compound, space group, functional, formation energy [eV/atom]
K3BF6, "Fm-3m, No. 225", HSE06, -2.68